the gas-phase ligand exchange AlH(CH3)2 + SiCl(CH3)3 → AlH(CH3)Cl + Si(CH3)4 by CCSD(T)//ωB97X-D3(BJ) (remark: not checked against measurements) → molar reaction enthalpy ΔrH at T = 298 K -58.5 kJ mol⁻¹
metathesis reaction BBr3 + SiH2I2 → BBr2I + SiH2BrI in the gas phase by ωB97M-V//ωB97X-D3(BJ) (remark: not checked against measurements) → molar reaction enthalpy ΔrH at T = 298 K 6.2 kJ mol⁻¹, ΔrG(100 °C, 1 bar) 0.4 kJ mol⁻¹, ΔrG(200 °C, 1 bar) -1.2 kJ mol⁻¹, ΔrG(300 °C, 1 bar) -2.7 kJ mol⁻¹, ΔrG(400 °C, 1 bar) -4.3 kJ mol⁻¹
gas-phase reaction Sn(NH2)3Cl + NH3 → Sn(NH2)4 + HCl by PBE0-D3(BJ)//ωB97X-D3(BJ) → molar reaction enthalpy ΔrH at T = 298 K 97.4 kJ mol⁻¹
vapor-phase conversion of RuCl4 to Ru(CH3N(CH3)NH)Cl3 by protonolysis with (CH3)2NNH2 (byproduct HCl) by ωB97M-V//ωB97X-D3(BJ) (remark: this method missed its lab check on transition metals' reaction enthalpies; a ground state's spin is unsure) → molar reaction enthalpy ΔrH at T = 298 K -73.0 kJ mol⁻¹, ΔrG(100 °C, 1 bar) -61.4 kJ mol⁻¹, ΔrG(200 °C, 1 bar) -58.7 kJ mol⁻¹, ΔrG(300 °C, 1 bar) -56.3 kJ mol⁻¹, ΔrG(400 °C, 1 bar) -54.0 kJ mol⁻¹